First-principles data

r2SCAN-D4//ωB97X-D3(BJ) predicts that the dissociation of RuO2Br into RuO2 and Br in the gas phase (remark: not checked against measurements) has a ΔE_diss(0 K) of 3.41 eV.
r2SCAN+rVV10 gives the reaction Ru(tmm)(CO)3 → C7H5O3Ru* + H* (by C-H scission; Ru(tmm)(CO)3 = tricarbonyl(trimethylenemethane)ruthenium) at a full inhibitor layer of ethanol (bound by EtOH → C2H5O* + ½ H2; 4.2 per nm²), less one molecule per cell, on bare (111) face of platinum (simulation cell cross-section 1.67 nm²) a dTS(C–H), reacting atoms of 1.53 Å, a dTS(H–Pt), reacting atoms of 1.64 Å and a dTS(C–Pt), reacting atoms of 2.21 Å.
GGA-PBEsol predicts that wurtzite-structure AlN with 16.7% of its cation sites occupied by Sb (0 GPa, Al40Sb8N48 quasirandom supercell, single configuration, one polar domain) (remark: the same calculation in r2SCAN+rVV10 missed its lab check; the gap is narrow, which makes responses unsure) has a piezoelectric coefficient d33 of 4.1 pm/V, a piezoelectric coefficient d31 of -1.5 pm/V, a piezoelectric coefficient d15 of -2.4 pm/V and a substrate-clamped piezoelectric response d33,f along c of 3.18 pm/V.
HSE06+rVV10 on r2SCAN+rVV10 geometries predicts that 1H-MoS2 monolayer, free-standing, with two side-by-side S vacancies in the upper S plane and one Na atom (remark: the same calculation in r2SCAN+rVV10 missed its lab check) has a binding energy at the most stable site, relative to the free atom (positive = bound) of 2.62 eV, a transition-state energy for penetration relative to the free atom of 3.98 eV, an energy at the most stable site relative to an adatom on the pristine sheet of -1.15 eV and an energy difference between the penetration transition state and an adatom on the pristine sheet, positive if the transition state is higher of 5.44 eV.
optB88-vdW//rev-vdW-DF2 predicts that dissociation of adsorbed CH2C(CH2)NH2 into CH2C(CH2)NH* and H* on Si-terminated CoSi2(111) (remark: the same calculation in rev-vdW-DF2 missed its lab check) has an activation barrier relative to the adsorbed reactant of 0.95 eV.
HSE06-D3(BJ)//r2SCAN+rVV10 gives the reaction H(g) + H* → H2(g) (abstraction by a radical) at a surface Al atom on H/AlN(0001) (75% H coverage of the top-layer atoms, lateral cell area 1.00 nm²) (remark: not checked against measurements) an energy change on going from the separated reactants to the separated products of -0.79 eV, a reaction energy excluding product desorption (separated reactants to adsorbed products) of -1.25 eV and a desorption energy of the gaseous product of 0.46 eV.
r²SCAN gives 3.2 C atoms/nm² at the interface between CsCl-type RuAl(110) and CsCl-type RuAl(110) (lower layer first, close-packed rows parallel) (remark: an idealized interface; a lower structure may exist) a Bader charge of interlayer C, averaged over atoms of -1.59 e, a closest C-Al approach of 1.94 Å and a closest C-Ru approach of 2.00 Å.
r2SCAN+rVV10 gives the reaction PH3(g) → PH2* + H* (dissociative adsorption) at the two atoms of one dimer (bare Ge and bare Ge) on clean Ge(001) 2×1 (periodic surface cell, 2.56 nm²) a product-state bond length of the newly formed P–Ge bond of 2.34 Å and a product-state bond length of the newly formed H–Ge bond of 1.54 Å.
scalar-relativistic r2SCAN gives a single gas-phase pair of neutral Tc and W atoms (lowest state found, φ defined by V(r) = (Z_1Z_2e²/4πε_0r)φ(r)) (remark: not checked against measurements; r2SCAN's free Tc atom has a configuration that isn't the lowest in CCSD(T); lacks spin-orbit coupling, which matters here) a screening function φ(1.1 Å) of 0.00306, a screening function φ(1.2 Å) of 0.00195, a screening function φ(1.3 Å) of 0.00119, a screening function φ(1.4 Å) of 0.000675, a screening function φ(1.5 Å) of 0.000334 and a screening function φ(1.6 Å) of 0.000114.
r2SCAN-D4//ωB97X-D3(BJ) predicts that the gas-phase dissociative ionization e⁻ + AlBr3(NCMe) → AlBr2(NCMe)⁺ + Br + 2 e⁻ (NCMe: acetonitrile) (remark: not checked against measurements) has a minimum energy thermochemically required for the reaction at 0 K of 10.19 eV.
r²SCAN predicts that substitutional Mn on the Ti site (MnTi) in anatase titanium dioxide (lowest-energy configuration for each charge state) (remark: one charge would lose its carrier to a band; not checked against measurements) has a trap level Et − Ev (2-/1-) of 2.63 eV, a d(ET − EV)/dp, -1/-2 level of 31 meV/GPa and a rate of change with pressure of EC − ET for the (-1/-2) level of -35 meV/GPa.
RPBE//rev-vdW-DF2 predicts that the reaction C2* → 2 C* on Co/Si-terminated CoSi(100) (remark: the surface itself rearranges) has an activation barrier relative to the adsorbed reactant of 2.48 eV.
transition-state theory on ωB97M-V//r2SCAN+rVV10 gives isopropoxodimethylaluminium adsorbed on a full inhibitor layer of bis(dimethylamino)dimethylsilane (bound by SiMe2(NMe2)2 + H* → SiC4H12N* + C2H7N; 1.8 per nm²), less one molecule per cell, on amorphous Al2O3 with 7.2 OH per 100 Å² of surface (at a gas pressure of 10 Pa, in a 1.11 nm² simulation cell) (remark: not checked against measurements; one patch of a glass that a learned potential made; the slab has a lower form; with estimated vibrations) a log₁₀ of the equilibrium fractional surface coverage of the undissociated molecule at 250 °C, reactions excluded of 0.0.
rev-vdW-DF2 gives solid Ta(C7H7)(C5H4Me) (C7H7 has SMILES C1=CC=C[CH-]C=C1) (molecular crystal, space group P21/c, 4 formula units per primitive cell) a d_avg(Ta–C) of 2.341 Å, a smallest intermolecular C–H separation of 2.56 Å, a shortest intermolecular H···H distance of 2.17 Å and a shortest intermolecular C···C distance of 3.54 Å.
r²SCAN predicts that an O atom (bonded to 1 In, 1 Ga and 2 Zn; 3.70 Å from the defect) at an O vacancy holding two H (charge +2; as one H on metal and a hydroxyl; the missing O was bonded to 1 In and 3 Zn; nearest metals Zn at 1.7 Å, Zn at 2.2 Å, Zn at 2.2 Å, In at 2.5 Å and Zn at 3.0 Å) in amorphous In-Ga-Zn oxide (In:Ga:Zn = 2:1:3) (remark: not checked against measurements; a learned potential made the glass; without the cell's charged background, about 0.2 eV higher per unit of positive charge; with the core hole its sign may differ) has an initial-state O 1s core-level binding energy shift relative to the O average in the defect-free film of 0.52 eV and an initial-state oxygen 1s core-electron binding energy minus that of the same atom without the defect of -0.14 eV.
r2SCAN-D4//ωB97X-D3(BJ) gives the gas-phase dissociative electron attachment e⁻ + Zr(NMe2)(OH)3 → Zr(NMe2)(OH)2 + OH⁻ (remark: not checked against measurements) a minimum energy thermochemically required for the reaction at 0 K of 3.56 eV.